HISS predicts that a near-interface oxygen vacancy in the a-HfO$_2$/a-InGaZnO$_4$ stack with 2 Al substituted for 2 Hf next to the vacancy (5.7 Å into the amorphous HfO2 from interface 1) (remark: one site in one model; a lower structure may be missing; includes a wider rearrangement of the stack; a hybrid's energy for a metal is a doubtful reference; not checked against measurements) has a passivation reaction energy (negative if exothermic) exchanging atoms with fcc Al and hcp Hf (Fermi level at mid-gap of amorphous InGaZnO4) of 6.44 eV.